First-principles data

Crystal & Symmetry & Method & Remark & ΔH$_{mix}$ relative to Cd$_2$SnO$_4$ (Pbam) and Zn$_2$SnO$_4$ (Pbam) [meV/atom] \\
\hline
monoclinic ZnCd$_3$Sn$_2$O$_8$ & Pm & MACE-MPA-0 (machine-learned potential) & doubtful: the cell and its end members may not have kept one structure & 25.65 \\